[harmonic transition-state theory on RPBE//rev-vdW-DF2] the reaction SiH3N(CH3)2* → SiH2N(CH3)2* + H* on Co/Si-terminated CoSi(100) precovered with 3.2 Me-amd per nm², 1.56 nm² cell, Me-amd: N,N'-dimethylacetamidinate (remark: the layer has a lower arrangement that the search missed; any barrier to entering the layer is left out; may be too fast, as any rise to the separated fragments isn't counted): log10 of the reaction probability per collision from the gas (300 °C, if the layer doesn't block it) = -19.2
[harmonic transition-state theory on rev-vdW-DF2] HCOOH* dissociation to HCOO* + H* on Cl/Rh(211) with 5.6 Cl atoms/nm², A = 1.07 nm² (remark: this method missed its lab check on clean surfaces' barriers; any barrier to entering the layer is left out): log10 of the reaction probability per collision from the gas (300 °C, if the layer doesn't block it) = -2.4
[harmonic transition-state theory on r2SCAN+rVV10//rev-vdW-DF2] elementary step SiH3CH3* → SiH2CH3* + H* on the Si termination of NbSi2(10-12) at 5.2 nm⁻² I precoverage, A = 1.53 nm² (remark: the same calculation in rev-vdW-DF2 missed its lab check on clean surfaces' barriers; the surface itself rearranges; the layer rearranges into a higher form than its reference, and a lower one may exist; any barrier to entering the layer is left out): log10 of the reaction probability per collision from the gas (300 °C, if the layer doesn't block it) = -0.3
[harmonic transition-state theory on RPBE//rev-vdW-DF2] reaction Rh(CH2CHCH2)(CO)2* → Rh(CH2CHCH2)(CO)* + CO* on Si-terminated MnP-type RhSi(011) (axes b < a < c) precovered with 7.6 Cl per nm², A = 1.58 nm² (remark: the layer rearranges into a higher form than its reference, and a lower one may exist; may be too fast, as any rise to the separated fragments isn't counted): log10 of the reaction probability per collision from the gas (300 °C, if the layer doesn't block it) = -26.5